Simulation summary

amorphous InGaZnO4 (cooled at 270 K/ps), Ga atom (bonded to 4 O; 2.34 Å from the defect) at interstitial H (charge +1; as a hydroxyl; nearest metals Ga at 2.3 Å, Ga at 2.5 Å, In at 3.2 Å, Ga at 3.4 Å and In at 3.5 Å); HSE06 on r²SCAN geometries (remark: such values missed their lab check; a learned potential made the glass; includes a lasting rearrangement of the glass); quadrupole interaction constant C_Q of the ⁷¹Ga nucleus: 16.7 MHz
glassy Ga<sub>2</sub>O<sub>3</sub>, Ga atom (bonded to 4 O at 1.85 to 1.88 Å) (the lower in coupling of 2 such), melt-quench model no. 4, without defects; r²SCAN with semicore states (remark: such values missed their lab check; a learned potential made the glass); quadrupole interaction constant C_Q of the ⁷¹Ga nucleus: 22.2 MHz
amorphous 2:2:1 indium-gallium-zinc oxide, Ga atom (bonded to 4 O at 1.87 to 1.90 Å), melt-quench model no. 2, without defects; LAK on r²SCAN geometries (remark: such values missed their lab check; a learned potential made the glass); quadrupole interaction constant C_Q of the ⁷¹Ga nucleus: -16.7 MHz
amorphous Ga-Zn oxide (Ga:Zn = 5:1), Ga atom (bonded to 5 O; 3.53 Å from the defect) at an O vacancy (charge 0; the missing O was bonded to 3 Ga; nearest metals Ga at 1.5 Å, Ga at 1.9 Å, Ga at 2.5 Å, Ga at 3.1 Å and Ga at 3.5 Å); HSE06 on r²SCAN geometries (remark: such values missed their lab check; a learned potential made the glass; the sign means little, as η is near 1); quadrupole interaction constant C_Q of the ⁷¹Ga nucleus: 9.4 MHz
amorphous 1:3:2 indium-gallium-zinc oxide, Ga atom (bonded to 4 O; 3.05 Å from the defect) at interstitial H (charge -1; as a hydroxyl; nearest metals Ga at 2.4 Å, In at 2.7 Å, In at 2.8 Å, Ga at 3.1 Å and Zn at 3.4 Å); LAK on r²SCAN geometries (remark: such values missed their lab check; a learned potential made the glass; metals trap two of the electrons, and in HSE06 such forms are almost never as stable as charge +1); quadrupole interaction constant C_Q of the ⁷¹Ga nucleus: 10.9 MHz